Calculated properties

Task: estimate the DD-RSH-CAM with spin-orbit coupling result for ordered Ge$_{0.25}$Si$_{0.75}$C (space group #186).
Answer: calculated band gap 3.29 eV

Q: What does DFT (PBEsol) give for Ca$_{20}$PbHgSn$_{6}$As$_{6}$Se$_{18}$ (space group #162)?
A: The bulk modulus is 36 GPa.